According to GW (G₀W₀@PBE), ordered Sn$_{0.5}$Ge$_{0.5}$O$_2$ in Cmmm, no. 65 (uniaxial strain ∥ [001]: -1.5%) has a computed smallest direct gap of 2.726 eV.

At the HSE06+SOC level, half-Heusler TaRuSb shows a computed smallest direct gap of 2.427 eV.